DFT results

pristine β-Ga$_2$O$_3$(010), surface Ga atom (bonded to 3 O, and to O of the adsorbate; 0.1 Å below the adsorbate-free surface's top heavy atom) beside intact adsorbed EtOH, adsorption density 0.73 nm⁻²
functional: r²SCAN on r²SCAN+rVV10 geometries
remark: the surface is metastable, as it has a lower form
Ga Bader charge (ground state): 1.88 e
Bader charge on Ga in the core-hole state, including the charge of the hole: 2.28 e

zinc-blende GaAs [F-43m], Ga on As's site next to Te on As's site, charge -1, atom: Ga with 4 Ga at 2.35 to 2.36 Å, part of the defect
functional: r2SCAN
net Bader charge on Ga in the ground state: -0.05 e
defect-induced change in the Bader charge on gallium: -0.72 e

α-Al$_2$O$_3$ [R$\bar{3}$c], (La$_{\mathrm{Al}}$–Ga$_{\mathrm{Al}}$) defect complex, charge 0, atom: Ga with 6 O at 1.88 to 2.07 Å, part of the defect
functional: r2SCAN
net Bader charge on Ga in the ground state: 1.98 e

GaN, (Mg$_{\mathrm{Ga}}$–F$_{\mathrm{N}}$) defect complex, in the q = -1 charge state
functional: r2SCAN
Bader atomic charge at a single Ga site (distance to defect centre: 2.3 Å): 1.32 e
Bader charge of one Ga atom 2.5 Å from the defect center (lower value of the 2 types at that distance): 0.92 e
Bader charge of one Ga atom 2.5 Å from the defect center (higher value of the 2 types at that distance): 1.67 e
Bader atomic charge at a single N site (distance to defect centre: 2.5 Å): -1.71 e
Bader atomic charge at a single N site (distance to defect centre: 2.7 Å): -1.73 e
Bader atomic charge at a single N site (distance to defect centre: 2.8 Å): -1.74 e

InGaZnO$_4$ (amorphous, 6.9 surface OH per nm²), surface Ga atom (bonded to 3 O, and to N of the adsorbate; 0.9 Å below the adsorbate-free surface's top heavy atom) beside the adsorbed product of the step O-H* + O-W(NtBu)2(NMe2)* → (O)2W(NtBu)2* + HNMe2 (earlier: W(NtBu)2(NMe2)2 binds at O-H and loses NMe2 as HNMe2), adsorption density 0.86 nm⁻²
functional: r²SCAN on r²SCAN+rVV10 geometries
remark: one small patch, and a learned potential made the glass; the surface is metastable, as it has a lower form; the product may have lower forms
Ga Bader charge (ground state): 1.79 e
Bader charge on Ga in the core-hole state, including the charge of the hole: 2.14 e

GaP, Re$_{\mathrm{Ga}}$, charge 0, atom: Ga with 4 P at 2.36 to 2.38 Å, 3.9 Å from the defect
functional: r2SCAN
net Bader charge on Ga in the ground state: 0.77 e
defect-induced change in the Bader charge on gallium: -0.03 e

CuAu-type InGaAs$_2$, (H$_{\mathrm{i}}$–Sn$_{\mathrm{In}}$) defect complex, (001) layers occupied alternately by In and Ga (in practice a mostly random solid solution), charge q = 0
functional: r2SCAN
mean Bader charge per atom for 2 Ga atoms lying 4.4 Å from the defect center: 0.68 e
mean Bader charge per atom for 2 In atoms lying 4.4 Å from the defect center: 0.70 e
Bader atomic charge at a single As site (distance to defect centre: 5.5 Å): -0.70 e

gallium interstitial in amorphous Ni$_{50}$Zr$_{50}$, starting positions at the largest voids, after relaxation, mean over sites
functional: r2SCAN
remark: a learned potential made the glass
Bader charge of Ga at the saddle point of the lowest-barrier hop: -0.68 e
atoms-in-molecules (AIM) volume of Ga at the saddle of the easiest diffusion jump: 18.2 Å³
local moment on the Ga atom at the top of the lowest migration barrier: 0 μ_B
d$_{min}$(Ga–X), X = any atom, at the lowest-energy-barrier saddle point: 2.30 Å